Relaxed structures from a DFT study of Si at the coincidence interface of Mo(110) with two sheets of graphene

They can include metastable forms and reference structures, such as a clean host or a free molecule. Learned potentials proposed many of the starting structures, and made any amorphous part.

A periodic cell (C88Mo96), relaxed in r2SCAN+rVV10 with the first 60 atoms held:
184
Lattice="1.8149 10.2666 0 -9.9819 5.1333 0 1.5356 -0.8638 19.158" pbc="T T T"
C -5.473 10.73 13.515
C -4.086 11.024 13.556
C -4.894 8.398 13.664
C -3.52 8.694 13.7
C -5.863 9.403 13.68
C -3.122 10.023 13.72
C -6.438 11.729 13.681
C -6.036 13.057 13.738
C -4.665 13.352 13.743
C -3.699 12.345 13.768
C -5.284 7.086 13.942
C -6.088 4.4 14.004
C 2.191 6.304 14.019
C -2.564 7.698 13.98
C -7.204 9.109 14.049
C -6.99 14.052 14.034
C -4.173 2.376 14.132
C -4.732 4.732 14.127
C -8.411 5.111 14.133
C -7.046 5.419 14.098
C -4.325 6.07 14.054
C -2.96 6.374 14.087
C -6.639 6.76 14.107
C -1.772 10.313 14.091
C 1.794 4.966 14.169
C 1.209 7.289 14.19
C -7.604 7.77 14.231
C -1.184 7.99 14.183
C 1.611 8.627 14.218
C -0.783 9.33 14.216
C 0.599 0.989 14.321
C -1.795 1.696 14.327
C 0.995 2.318 14.279
C -3.769 3.719 14.279
C -2.386 4.034 14.284
C 0.403 4.657 14.289
C -1.989 5.363 14.285
C -0.193 6.996 14.263
C 0.618 9.624 14.3
C -1.373 11.651 14.26
C -0.797 0.695 14.408
C -1.396 3.029 14.396
C 0.005 3.324 14.389
C -0.593 5.658 14.356
Mo -6.158 7.075 16.447
Mo 1.085 1.962 16.542
Mo -7.962 4.524 16.469
Mo -5.227 4.489 16.457
Mo -2.489 4.467 16.54
Mo -3.43 7.044 16.461
Mo 2.043 7.047 16.482
Mo -0.707 7.073 16.534
Mo -7.042 9.609 16.457
Mo -4.327 9.641 16.536
Mo -1.64 9.649 16.503
Mo 1.114 9.608 16.546
Mo -5.235 12.199 16.531
Mo -2.529 12.222 16.48
Mo -1.604 1.899 16.568
Mo 0.206 4.518 16.552
Mo -9.501 5.365 1.746
Mo -6.788 5.374 1.74
Mo -4.065 5.37 1.743
Mo -7.686 7.93 1.742
Mo -4.971 7.936 1.734
Mo -5.886 10.501 1.736
Mo -0.43 10.501 1.749
Mo -6.781 13.068 1.733
Mo -4.065 13.066 1.748
Mo -3.146 2.799 1.756
Mo -0.415 2.796 1.753
Mo -1.323 5.363 1.756
Mo -2.237 7.923 1.754
Mo 0.486 7.932 1.753
Mo -8.593 10.499 1.751
Mo -3.154 10.496 1.751
Mo -1.323 1.52 3.989
Mo -7.703 4.089 3.969
Mo -4.966 4.086 3.959
Mo -2.235 4.083 3.975
Mo 0.48 4.085 3.995
Mo -3.141 6.646 3.972
Mo -0.427 6.645 3.991
Mo -8.599 6.658 3.985
Mo -5.884 6.652 3.972
Mo -6.789 9.214 3.967
Mo -4.065 9.218 3.953
Mo -1.325 9.216 3.975
Mo 1.385 9.219 3.977
Mo -7.702 11.784 3.981
Mo -4.982 11.789 3.962
Mo -2.235 11.78 3.972
Mo 0.486 0.237 6.236
Mo -3.141 2.807 6.187
Mo -6.785 5.365 6.17
Mo -4.048 5.368 6.179
Mo 1.368 5.365 6.236
Mo -4.975 7.929 6.169
Mo -2.245 7.943 6.179
Mo 0.462 7.943 6.234
Mo -7.737 7.951 6.239
Mo -5.897 10.497 6.169
Mo -3.148 10.502 6.154
Mo -0.42 10.497 6.222
Mo -6.803 13.077 6.206
Mo -4.066 13.074 6.153
Mo -0.426 2.797 6.255
Mo -1.293 5.349 6.258
Mo -4.981 4.095 8.319
Mo -3.148 6.631 8.345
Mo -5.875 6.664 8.326
Mo -4.057 9.204 8.301
Mo -6.776 9.261 8.319
Mo -4.961 11.763 8.301
Mo -2.263 11.799 8.332
Mo -1.328 1.496 8.392
Mo -2.277 4.04 8.362
Mo -7.675 4.073 8.382
Mo -8.554 6.657 8.381
Mo -0.473 6.674 8.365
Mo -1.353 9.242 8.391
Mo 1.395 9.242 8.401
Mo -7.715 11.818 8.38
Mo 0.439 4.083 8.998
C -4.056 10.488 10.437
C -5.075 2.849 10.476
C -5.677 5.183 10.542
C -3.455 8.155 10.529
C -4.449 9.152 10.524
C -2.661 10.782 10.538
C -6.437 11.187 10.52
C -5.049 11.493 10.523
C -4.659 12.823 10.494
C -4.685 4.184 10.574
C -3.294 4.487 10.621
C -5.266 6.52 10.589
C -3.87 6.817 10.591
C -6.252 7.51 10.626
C -5.842 8.85 10.559
C -6.82 9.838 10.633
C -2.273 12.111 10.596
C -2.704 2.149 10.662
C -2.321 3.496 10.734
C -7.064 4.885 10.679
C -2.887 5.828 10.675
C -2.075 8.454 10.732
C -1.685 9.778 10.746
C -7.411 12.183 10.718
C -7.018 13.529 10.71
C -5.642 13.828 10.66
C -7.626 7.205 10.824
C -1.739 1.153 10.886
C -8.033 5.89 10.884
C -1.517 6.133 10.875
C -1.112 7.448 10.935
C 2.005 9.395 10.949
C -8.185 9.542 10.901
C -0.323 10.084 10.894
C 1.389 3.084 10.98
C -0.95 3.796 10.951
C -0.545 5.121 11
C 0.83 5.415 11.016
C 1.221 6.752 10.962
C 0.642 9.076 11.009
C 0.588 0.454 11.067
C -0.381 1.454 11.074
C 0.017 2.787 11.077
C 0.253 7.748 11.072
Mo -7.053 5.78 18.645
Mo -4.336 5.792 18.642
Mo -5.228 8.356 18.645
Mo 0.21 0.65 18.713
Mo -6.166 3.216 18.655
Mo -3.449 3.215 18.686
Mo -0.7 3.217 18.725
Mo 2.045 3.226 18.677
Mo -1.611 5.783 18.703
Mo 1.133 5.793 18.679
Mo -2.516 8.337 18.677
Mo 0.202 8.347 18.689
Mo 2.92 8.357 18.674
Mo -6.146 10.932 18.657
Mo -3.436 10.903 18.664
Mo -0.727 10.907 18.689

A slab (C88Mo95Si), relaxed in r2SCAN+rVV10 with the first 60 atoms held:
184
Lattice="1.8149 10.2666 0 -9.9819 5.1333 0 0 0 30.06" pbc="T T F"
C -5.473 10.73 9.573
C -4.086 11.024 9.614
C -4.894 8.398 9.722
C -5.863 9.403 9.737
C -6.438 11.729 9.739
C -3.52 8.694 9.757
C -3.122 10.023 9.778
C -3.699 12.345 9.825
C -6.036 13.057 9.795
C -4.665 13.352 9.801
C -5.284 7.086 10
C -2.564 7.698 10.038
C -6.088 4.4 10.061
C -4.325 6.07 10.112
C -2.96 6.374 10.145
C -7.204 9.109 10.107
C -1.772 10.313 10.148
C -7.791 11.437 10.077
C -6.99 14.052 10.092
C -4.173 2.376 10.19
C -4.732 4.732 10.185
C -8.411 5.111 10.191
C -7.046 5.419 10.156
C -6.639 6.76 10.165
C 1.209 7.289 10.248
C -1.184 7.99 10.241
C -8.188 10.099 10.226
C -3.769 3.719 10.337
C -2.386 4.034 10.342
C 0.403 4.657 10.347
C -1.989 5.363 10.343
C -0.193 6.996 10.321
C -8.987 7.451 10.337
C -7.604 7.77 10.289
C -0.783 9.33 10.274
C -1.373 11.651 10.318
C -8.371 13.76 10.276
C -1.795 1.696 10.385
C 0.005 3.324 10.447
C -0.593 5.658 10.414
C -9.383 6.122 10.379
C 0.618 9.624 10.358
C -0.797 0.695 10.466
C -1.396 3.029 10.454
Mo -7.962 4.524 12.526
Mo -5.227 4.489 12.514
Mo -3.43 7.044 12.519
Mo -6.158 7.075 12.505
Mo -7.042 9.609 12.515
Mo -7.939 12.18 12.54
Mo -2.529 12.222 12.537
Mo -1.604 1.899 12.626
Mo -2.489 4.467 12.597
Mo 0.206 4.518 12.61
Mo -8.897 7.095 12.6
Mo -0.707 7.073 12.592
Mo -4.327 9.641 12.594
Mo -1.64 9.649 12.56
Mo 1.114 9.608 12.603
Mo -5.235 12.199 12.588
C -4.484 9.673 6.494
C -3.109 9.981 6.538
C -5.465 10.68 6.48
C -5.061 12.011 6.521
C -4.886 8.345 6.596
C -2.132 8.975 6.618
C -6.838 10.373 6.569
C -2.707 11.31 6.62
C -7.816 11.379 6.625
C -3.688 12.316 6.61
C -7.414 12.709 6.625
C -6.04 13.016 6.605
C -7.455 4.074 6.735
C 0.796 5.94 6.748
C -0.184 6.946 6.743
C -3.907 7.341 6.69
C -2.534 7.646 6.679
C -6.258 8.042 6.7
C 0.218 8.275 6.718
C -7.238 9.047 6.698
C -0.761 9.282 6.707
C -8.391 13.714 6.724
C -5.104 3.373 6.759
C -6.082 4.38 6.783
C -8.431 5.078 6.84
C -5.681 5.709 6.825
C -4.308 6.017 6.815
C -1.557 6.642 6.784
C -6.658 6.717 6.82
C -0.36 10.608 6.806
C -1.341 11.614 6.791
C -7.99 15.04 6.831
C -0.803 0.645 6.904
C -2.756 2.673 6.916
C -3.735 3.68 6.883
C 0.396 4.615 6.868
C -3.332 5.01 6.896
C -1.958 5.316 6.899
C -8.029 6.408 6.894
C -9.007 7.415 6.944
C -8.605 8.743 6.858
C -0.4 1.974 6.982
C -1.382 2.98 6.992
C -0.978 4.311 6.956
Mo -6.164 3.212 14.707
Mo -3.447 3.213 14.739
Mo -7.049 5.778 14.701
Mo -4.335 5.789 14.699
Mo -2.515 8.336 14.731
Mo 0.204 8.345 14.74
Mo -7.936 8.354 14.732
Mo -5.221 8.353 14.7
Mo -8.847 10.925 14.73
Mo -6.144 10.927 14.717
Mo -3.434 10.904 14.725
Mo -0.724 10.904 14.748
Mo -7.059 13.487 14.733
Mo -0.7 3.218 14.779
Mo -9.772 5.779 14.768
Mo -1.61 5.784 14.764
Mo -1.619 1.934 16.971
Mo -7.954 4.493 16.955
Mo -5.242 4.502 16.954
Mo -2.531 4.5 16.96
Mo 0.216 4.495 16.973
Mo -8.859 7.063 16.962
Mo -6.143 7.064 16.955
Mo -3.431 7.071 16.956
Mo -0.701 7.057 16.964
Mo -7.044 9.635 16.955
Mo -4.334 9.63 16.953
Mo -1.613 9.628 16.968
Mo 1.109 9.632 16.97
Mo -7.96 12.202 16.968
Mo -5.234 12.202 16.953
Mo -2.528 12.201 16.963
Mo -6.154 3.219 19.201
Mo -3.423 3.215 19.202
Mo -0.706 3.22 19.181
Mo -9.775 5.782 19.168
Mo -7.047 5.78 19.183
Mo -4.332 5.781 19.19
Mo -1.607 5.787 19.189
Mo -7.956 8.346 19.192
Mo -5.239 8.345 19.195
Mo -2.518 8.35 19.193
Mo 0.204 8.35 19.195
Mo -8.865 10.914 19.196
Mo -6.147 10.909 19.189
Mo -3.429 10.917 19.19
Mo -0.712 10.919 19.189
Mo -7.048 13.477 19.181
Mo -1.583 1.915 21.43
Mo -7.987 4.517 21.43
Mo -5.238 4.499 21.423
Mo -2.517 4.506 21.428
Mo 0.2 4.504 21.425
Mo -8.862 7.073 21.38
Mo -6.14 7.057 21.425
Mo -3.418 7.061 21.432
Mo -0.695 7.073 21.436
Mo -7.06 9.623 21.433
Mo -4.339 9.633 21.431
Mo -1.617 9.641 21.427
Mo 1.106 9.625 21.381
Mo -7.955 12.192 21.426
Mo -5.241 12.191 21.428
Mo -2.521 12.2 21.424
Mo -3.446 3.235 23.55
Mo -0.714 3.204 23.524
Mo -7.068 5.749 23.526
Mo -8.004 8.302 23.547
Mo -2.518 8.37 23.55
Mo 0.248 8.395 23.547
Mo -8.867 10.914 23.548
Mo -0.691 10.948 23.525
Mo -7.041 13.493 23.525
Mo -6.128 3.197 23.552
Si -9.777 5.782 23.569
Mo -4.321 5.782 23.564
Mo -1.579 5.811 23.562
Mo -5.24 8.328 23.55
Mo -6.175 10.885 23.563
Mo -3.435 10.916 23.563

A slab (C88Mo96Si), relaxed in r2SCAN+rVV10 with the first 60 atoms held:
185
Lattice="1.8149 10.2666 0 -9.9819 5.1333 0 0 0 30.06" pbc="T T F"
C -5.473 10.73 9.573
C -4.086 11.024 9.614
C -4.894 8.398 9.722
C -5.863 9.403 9.737
C -6.438 11.729 9.739
C -3.52 8.694 9.757
C -3.122 10.023 9.778
C -3.699 12.345 9.825
C -6.036 13.057 9.795
C -4.665 13.352 9.801
C -5.284 7.086 10
C -2.564 7.698 10.038
C -6.088 4.4 10.061
C -4.325 6.07 10.112
C -2.96 6.374 10.145
C -7.204 9.109 10.107
C -1.772 10.313 10.148
C -7.791 11.437 10.077
C -6.99 14.052 10.092
C -4.173 2.376 10.19
C -4.732 4.732 10.185
C -8.411 5.111 10.191
C -7.046 5.419 10.156
C -6.639 6.76 10.165
C 1.209 7.289 10.248
C -1.184 7.99 10.241
C -8.188 10.099 10.226
C -3.769 3.719 10.337
C -2.386 4.034 10.342
C 0.403 4.657 10.347
C -1.989 5.363 10.343
C -0.193 6.996 10.321
C -8.987 7.451 10.337
C -7.604 7.77 10.289
C -0.783 9.33 10.274
C -1.373 11.651 10.318
C -8.371 13.76 10.276
C -1.795 1.696 10.385
C 0.005 3.324 10.447
C -0.593 5.658 10.414
C -9.383 6.122 10.379
C 0.618 9.624 10.358
C -0.797 0.695 10.466
C -1.396 3.029 10.454
Mo -7.962 4.524 12.526
Mo -5.227 4.489 12.514
Mo -3.43 7.044 12.519
Mo -6.158 7.075 12.505
Mo -7.042 9.609 12.515
Mo -7.939 12.18 12.54
Mo -2.529 12.222 12.537
Mo -1.604 1.899 12.626
Mo -2.489 4.467 12.597
Mo 0.206 4.518 12.61
Mo -8.897 7.095 12.6
Mo -0.707 7.073 12.592
Mo -4.327 9.641 12.594
Mo -1.64 9.649 12.56
Mo 1.114 9.608 12.603
Mo -5.235 12.199 12.588
C -4.57 9.507 6.51
C -4.166 10.839 6.483
C -6.522 11.538 6.528
C -5.146 11.846 6.5
C -3.59 8.502 6.593
C -2.217 8.809 6.619
C -5.944 9.202 6.591
C -1.814 10.139 6.634
C -6.924 10.208 6.598
C -2.793 11.146 6.585
C -7.499 12.544 6.614
C -4.745 13.172 6.62
C -4.209 2.204 6.726
C -5.189 3.209 6.729
C -7.538 3.91 6.716
C 1.111 7.103 6.691
C -3.991 7.177 6.726
C -1.24 7.804 6.71
C -6.342 7.879 6.748
C 0.133 8.11 6.71
C -7.097 13.872 6.696
C -4.788 4.535 6.843
C -7.138 5.235 6.839
C -5.765 5.544 6.84
C 0.711 5.776 6.783
C -3.014 6.173 6.835
C -1.641 6.477 6.815
C -5.363 6.872 6.781
C 0.535 9.439 6.757
C -8.291 9.904 6.768
C -0.445 10.444 6.768
C -8.074 14.876 6.807
C -1.86 1.503 6.897
C -2.841 2.508 6.887
C -3.416 4.844 6.905
C -0.661 5.473 6.888
C -9.488 5.935 6.925
C -8.114 6.242 6.914
C -7.711 7.573 6.882
C -8.69 8.579 6.907
C -0.486 1.808 6.98
C -0.082 3.139 6.998
C -2.438 3.837 6.96
C -1.063 4.145 6.983
Mo -6.164 3.214 14.708
Mo -3.448 3.211 14.739
Mo -7.05 5.777 14.7
Mo -4.334 5.789 14.697
Mo -2.514 8.336 14.732
Mo 0.203 8.344 14.741
Mo -7.935 8.356 14.731
Mo -5.224 8.353 14.701
Mo -8.848 10.925 14.734
Mo -6.143 10.929 14.715
Mo -3.435 10.903 14.725
Mo -0.723 10.903 14.748
Mo -7.059 13.487 14.735
Mo -0.701 3.216 14.779
Mo -9.771 5.779 14.768
Mo -1.611 5.782 14.759
Mo -1.617 1.93 16.971
Mo -7.957 4.492 16.958
Mo -5.246 4.501 16.954
Mo -2.528 4.505 16.96
Mo 0.214 4.496 16.967
Mo -8.862 7.057 16.958
Mo -6.142 7.063 16.953
Mo -3.428 7.071 16.951
Mo -0.698 7.062 16.968
Mo -7.048 9.632 16.959
Mo -4.335 9.634 16.954
Mo -1.615 9.63 16.968
Mo 1.108 9.631 16.972
Mo -7.957 12.201 16.966
Mo -5.238 12.197 16.957
Mo -2.526 12.199 16.965
Mo -6.15 3.217 19.192
Mo -3.425 3.208 19.188
Mo -0.703 3.214 19.184
Mo -9.776 5.781 19.188
Mo -7.059 5.783 19.185
Mo -4.335 5.777 19.19
Mo -1.611 5.782 19.184
Mo -5.233 8.345 19.184
Mo -2.52 8.349 19.186
Mo -7.957 8.352 19.192
Mo 0.202 8.351 19.197
Mo -8.87 10.921 19.191
Mo -6.143 10.915 19.191
Mo -3.428 10.915 19.196
Mo -0.703 10.912 19.198
Mo -7.054 13.48 19.195
Mo -1.608 1.926 21.423
Mo -7.961 4.503 21.43
Mo -5.229 4.511 21.396
Mo -2.513 4.494 21.421
Mo 0.199 4.502 21.42
Mo -8.876 7.062 21.42
Mo -6.146 7.064 21.42
Mo -3.419 7.067 21.419
Mo -0.706 7.07 21.425
Mo -7.066 9.616 21.396
Mo -4.333 9.627 21.428
Mo -1.618 9.64 21.438
Mo 1.121 9.623 21.439
Mo -7.964 12.197 21.429
Mo -5.241 12.199 21.424
Mo -2.516 12.2 21.428
Mo -7.078 5.797 23.549
Mo -4.321 5.784 23.531
Mo -7.973 8.346 23.53
Mo -5.217 8.331 23.549
Mo -3.402 3.207 23.552
Mo -0.701 3.209 23.553
Mo -6.102 3.283 23.555
Mo -9.78 5.77 23.561
Mo -1.612 5.787 23.553
Mo 0.216 8.343 23.564
Mo -2.516 8.361 23.562
Mo -6.192 10.846 23.554
Mo -8.894 10.922 23.552
Mo -3.446 10.929 23.644
Mo -0.715 10.922 23.563
Mo -7.035 13.468 23.645
Si -5.241 12.198 25.326

A slab (C88Mo96Si), relaxed in r2SCAN+rVV10 with the first 60 atoms held:
185
Lattice="1.8149 10.2666 0 -9.9819 5.1333 0 0 0 30.06" pbc="T T F"
C -5.473 10.73 9.573
C -4.086 11.024 9.614
C -4.894 8.398 9.722
C -5.863 9.403 9.737
C -6.438 11.729 9.739
C -3.52 8.694 9.757
C -3.122 10.023 9.778
C -3.699 12.345 9.825
C -6.036 13.057 9.795
C -4.665 13.352 9.801
C -5.284 7.086 10
C -2.564 7.698 10.038
C -6.088 4.4 10.061
C -4.325 6.07 10.112
C -2.96 6.374 10.145
C -7.204 9.109 10.107
C -1.772 10.313 10.148
C -7.791 11.437 10.077
C -6.99 14.052 10.092
C -4.173 2.376 10.19
C -4.732 4.732 10.185
C -8.411 5.111 10.191
C -7.046 5.419 10.156
C -6.639 6.76 10.165
C 1.209 7.289 10.248
C -1.184 7.99 10.241
C -8.188 10.099 10.226
C -3.769 3.719 10.337
C -2.386 4.034 10.342
C 0.403 4.657 10.347
C -1.989 5.363 10.343
C -0.193 6.996 10.321
C -8.987 7.451 10.337
C -7.604 7.77 10.289
C -0.783 9.33 10.274
C -1.373 11.651 10.318
C -8.371 13.76 10.276
C -1.795 1.696 10.385
C 0.005 3.324 10.447
C -0.593 5.658 10.414
C -9.383 6.122 10.379
C 0.618 9.624 10.358
C -0.797 0.695 10.466
C -1.396 3.029 10.454
Mo -7.962 4.524 12.526
Mo -5.227 4.489 12.514
Mo -3.43 7.044 12.519
Mo -6.158 7.075 12.505
Mo -7.042 9.609 12.515
Mo -7.939 12.18 12.54
Mo -2.529 12.222 12.537
Mo -1.604 1.899 12.626
Mo -2.489 4.467 12.597
Mo 0.206 4.518 12.61
Mo -8.897 7.095 12.6
Mo -0.707 7.073 12.592
Mo -4.327 9.641 12.594
Mo -1.64 9.649 12.56
Mo 1.114 9.608 12.603
Mo -5.235 12.199 12.588
Si -4.508 10.329 4.337
C -4.756 9.655 6.208
C -4.289 11.061 6.184
C -5.314 12.052 6.413
C -3.736 8.669 6.464
C -2.371 8.989 6.536
C -6.68 11.732 6.488
C -6.127 9.382 6.559
C -1.96 10.335 6.618
C -7.091 10.387 6.596
C -2.923 11.339 6.557
C -7.653 12.734 6.64
C -4.908 13.361 6.633
C 0.954 7.29 6.723
C -4.141 7.362 6.689
C -1.398 7.988 6.692
C -0.022 8.297 6.734
C -4.361 2.384 6.785
C -5.345 3.397 6.76
C -7.697 4.099 6.785
C 0.553 5.962 6.827
C -3.168 6.357 6.849
C -1.795 6.662 6.824
C -5.52 7.058 6.786
C -6.504 8.072 6.794
C 0.379 9.627 6.813
C -8.446 10.09 6.828
C -0.603 10.633 6.831
C -7.255 14.062 6.759
C -4.945 4.717 6.887
C -7.295 5.424 6.923
C -5.92 5.737 6.885
C -0.816 5.659 6.936
C 1.749 9.93 6.891
C -2.017 1.688 7.004
C -2.997 2.692 6.992
C -2.595 4.024 7.05
C -3.572 5.03 6.96
C -9.644 6.122 7.037
C -8.27 6.43 7.023
C -7.868 7.763 6.985
C -8.846 8.768 7.006
C -0.643 1.995 7.098
C -0.239 3.327 7.107
C -1.22 4.333 7.069
Mo -6.164 3.215 14.708
Mo -3.447 3.212 14.74
Mo -7.05 5.778 14.701
Mo -4.333 5.789 14.698
Mo -2.513 8.336 14.733
Mo 0.204 8.344 14.741
Mo -7.935 8.356 14.732
Mo -5.224 8.352 14.702
Mo -8.848 10.924 14.735
Mo -6.142 10.929 14.714
Mo -3.435 10.903 14.725
Mo -0.723 10.903 14.747
Mo -7.06 13.487 14.734
Mo -0.7 3.216 14.78
Mo -9.772 5.779 14.768
Mo -1.611 5.782 14.761
Mo -1.616 1.932 16.972
Mo -7.956 4.495 16.957
Mo -5.246 4.502 16.955
Mo -2.526 4.503 16.963
Mo 0.214 4.498 16.97
Mo -8.859 7.061 16.963
Mo -6.141 7.063 16.954
Mo -3.431 7.068 16.955
Mo -0.698 7.061 16.969
Mo -7.048 9.631 16.96
Mo -4.335 9.632 16.953
Mo -1.614 9.628 16.967
Mo 1.109 9.633 16.971
Mo -7.958 12.2 16.964
Mo -5.238 12.198 16.955
Mo -2.525 12.2 16.964
Mo -6.149 3.217 19.192
Mo -3.429 3.216 19.193
Mo -0.702 3.215 19.19
Mo -9.775 5.781 19.191
Mo -7.053 5.782 19.192
Mo -4.333 5.782 19.191
Mo -1.611 5.781 19.19
Mo -7.957 8.348 19.193
Mo -5.238 8.346 19.191
Mo -2.519 8.349 19.189
Mo 0.205 8.348 19.196
Mo -8.866 10.914 19.197
Mo -6.144 10.914 19.19
Mo -3.428 10.916 19.191
Mo -0.706 10.915 19.198
Mo -7.053 13.481 19.19
Mo -1.61 1.931 21.426
Mo -7.961 4.5 21.426
Mo -5.241 4.498 21.426
Mo -2.518 4.497 21.426
Mo 0.205 4.499 21.426
Mo -8.869 7.066 21.427
Mo -6.146 7.065 21.425
Mo -3.425 7.063 21.425
Mo -0.703 7.066 21.428
Mo -7.053 9.629 21.426
Mo -4.331 9.631 21.425
Mo -1.61 9.632 21.427
Mo 1.113 9.63 21.428
Mo -7.961 12.197 21.427
Mo -5.24 12.199 21.425
Mo -2.519 12.2 21.426
Mo -6.148 3.216 23.556
Mo -3.425 3.216 23.554
Mo -0.702 3.215 23.555
Mo -9.777 5.782 23.555
Mo -7.055 5.78 23.555
Mo -4.331 5.783 23.555
Mo -1.61 5.781 23.554
Mo -7.961 8.347 23.554
Mo -5.239 8.348 23.556
Mo -2.519 8.349 23.555
Mo 0.205 8.348 23.555
Mo -8.869 10.914 23.554
Mo -6.145 10.914 23.555
Mo -3.426 10.915 23.555
Mo -0.703 10.916 23.554
Mo -7.053 13.48 23.556

A slab (C88Mo96), relaxed in r2SCAN+rVV10 with the first 60 atoms held:
184
Lattice="1.8149 10.2666 0 -9.9819 5.1333 0 0 0 30.06" pbc="T T F"
C -5.473 10.73 9.573
C -4.086 11.024 9.614
C -4.894 8.398 9.722
C -5.863 9.403 9.737
C -6.438 11.729 9.739
C -3.52 8.694 9.757
C -3.122 10.023 9.778
C -3.699 12.345 9.825
C -6.036 13.057 9.795
C -4.665 13.352 9.801
C -5.284 7.086 10
C -2.564 7.698 10.038
C -6.088 4.4 10.061
C -4.325 6.07 10.112
C -2.96 6.374 10.145
C -7.204 9.109 10.107
C -1.772 10.313 10.148
C -7.791 11.437 10.077
C -6.99 14.052 10.092
C -4.173 2.376 10.19
C -4.732 4.732 10.185
C -8.411 5.111 10.191
C -7.046 5.419 10.156
C -6.639 6.76 10.165
C 1.209 7.289 10.248
C -1.184 7.99 10.241
C -8.188 10.099 10.226
C -3.769 3.719 10.337
C -2.386 4.034 10.342
C 0.403 4.657 10.347
C -1.989 5.363 10.343
C -0.193 6.996 10.321
C -8.987 7.451 10.337
C -7.604 7.77 10.289
C -0.783 9.33 10.274
C -1.373 11.651 10.318
C -8.371 13.76 10.276
C -1.795 1.696 10.385
C 0.005 3.324 10.447
C -0.593 5.658 10.414
C -9.383 6.122 10.379
C 0.618 9.624 10.358
C -0.797 0.695 10.466
C -1.396 3.029 10.454
Mo -7.962 4.524 12.526
Mo -5.227 4.489 12.514
Mo -3.43 7.044 12.519
Mo -6.158 7.075 12.505
Mo -7.042 9.609 12.515
Mo -7.939 12.18 12.54
Mo -2.529 12.222 12.537
Mo -1.604 1.899 12.626
Mo -2.489 4.467 12.597
Mo 0.206 4.518 12.61
Mo -8.897 7.095 12.6
Mo -0.707 7.073 12.592
Mo -4.327 9.641 12.594
Mo -1.64 9.649 12.56
Mo 1.114 9.608 12.603
Mo -5.235 12.199 12.588
C -4.618 9.794 6.496
C -4.214 11.126 6.497
C -6.57 11.825 6.548
C -5.194 12.133 6.529
C -3.638 8.789 6.567
C -2.264 9.097 6.612
C -5.992 9.488 6.568
C -6.972 10.494 6.589
C -2.841 11.432 6.608
C -7.546 12.831 6.645
C -5.412 7.158 6.744
C 1.063 7.39 6.703
C -4.039 7.463 6.684
C -1.288 8.091 6.7
C -6.391 8.164 6.714
C 0.085 8.397 6.725
C -8.34 10.19 6.75
C -1.863 10.426 6.652
C -4.794 13.458 6.655
C -7.145 14.157 6.739
C -4.258 2.49 6.75
C -5.237 3.496 6.751
C -7.586 4.195 6.753
C -4.836 4.823 6.839
C -5.813 5.831 6.828
C 0.662 6.062 6.77
C -3.062 6.459 6.796
C -1.689 6.764 6.785
C 0.486 9.725 6.788
C -0.494 10.731 6.796
C -8.122 15.162 6.844
C -1.909 1.789 6.918
C -2.889 2.795 6.9
C -2.486 4.125 6.949
C -3.464 5.132 6.882
C -7.185 5.522 6.851
C -0.71 5.759 6.862
C -9.536 6.222 6.946
C -8.162 6.529 6.918
C -7.759 7.859 6.861
C -8.739 8.865 6.885
C -0.534 2.095 6.99
C -0.13 3.426 6.985
C -1.111 4.432 6.962
Mo -6.164 3.214 14.708
Mo -3.448 3.211 14.74
Mo -7.051 5.777 14.701
Mo -4.334 5.789 14.698
Mo -2.514 8.336 14.732
Mo 0.204 8.343 14.741
Mo -7.936 8.355 14.732
Mo -5.224 8.352 14.702
Mo -8.848 10.923 14.735
Mo -6.143 10.928 14.714
Mo -3.435 10.902 14.724
Mo -0.724 10.903 14.747
Mo -7.06 13.487 14.734
Mo -0.701 3.215 14.78
Mo -9.772 5.779 14.768
Mo -1.611 5.782 14.76
Mo -1.617 1.931 16.972
Mo -7.956 4.494 16.957
Mo -5.246 4.501 16.955
Mo -2.527 4.502 16.963
Mo 0.213 4.497 16.97
Mo -8.86 7.06 16.963
Mo -6.142 7.062 16.954
Mo -3.431 7.068 16.955
Mo -0.699 7.06 16.969
Mo -7.048 9.63 16.96
Mo -4.335 9.631 16.953
Mo -1.615 9.627 16.967
Mo 1.108 9.632 16.971
Mo -7.958 12.199 16.964
Mo -5.239 12.197 16.955
Mo -2.525 12.199 16.964
Mo -6.15 3.216 19.192
Mo -3.43 3.215 19.193
Mo -0.703 3.213 19.19
Mo -9.776 5.78 19.191
Mo -7.054 5.781 19.192
Mo -4.334 5.78 19.191
Mo -1.612 5.78 19.19
Mo -7.958 8.347 19.193
Mo -5.239 8.345 19.191
Mo -2.52 8.347 19.189
Mo 0.204 8.347 19.197
Mo -8.867 10.913 19.197
Mo -6.145 10.913 19.19
Mo -3.429 10.914 19.191
Mo -0.707 10.914 19.198
Mo -7.053 13.479 19.19
Mo -1.611 1.929 21.426
Mo -7.963 4.499 21.426
Mo -5.242 4.497 21.426
Mo -2.519 4.495 21.426
Mo 0.204 4.497 21.426
Mo -8.87 7.064 21.427
Mo -6.147 7.063 21.425
Mo -3.426 7.061 21.426
Mo -0.704 7.064 21.428
Mo -7.054 9.628 21.426
Mo -4.333 9.629 21.425
Mo -1.612 9.631 21.427
Mo 1.112 9.629 21.428
Mo -7.962 12.195 21.427
Mo -5.241 12.197 21.425
Mo -2.52 12.198 21.426
Mo -6.149 3.214 23.556
Mo -3.426 3.214 23.554
Mo -0.704 3.213 23.555
Mo -9.778 5.78 23.555
Mo -7.057 5.778 23.555
Mo -4.332 5.781 23.555
Mo -1.611 5.779 23.554
Mo -7.962 8.345 23.554
Mo -5.24 8.346 23.556
Mo -2.52 8.348 23.555
Mo 0.204 8.346 23.555
Mo -8.87 10.912 23.554
Mo -6.147 10.912 23.555
Mo -3.427 10.914 23.555
Mo -0.704 10.914 23.554
Mo -7.054 13.479 23.556
